compound  space group  method  spontaneous polarization P$_{s}$ [μC/cm2]  ferroelectric switching barrier (upper bound) [meV per atom]  upper bound on the polar well depth [meV per atom]  upper limit of the intrinsic coercive field [MV/cm]  excess energy of the non-polar reference phase over the polar crystal [meV per atom]
YGeF$_{7}$  P2$_{1}$  r2SCAN  1.2  4.5  4.5  77.2  4.5